Task: estimate the HISS result for interstitial O near the interface of SiO2 on Si0.5Ge0.5(001) strained to Si (2.4 Å into the amorphous SiO2 from interface 1, bonded to 2 Si at charge 0, bonded to 2 Si at charge -2) (remark: one site in one model; one charge is only metastable; the defect moves or rebonds away from this site; its depth differs with its charge; the same calculation in HSE06 missed its lab check).
Answer: energy of the 0/-1 transition level relative to the valence-band edge of Si0.5Ge0.5 -0.01 eV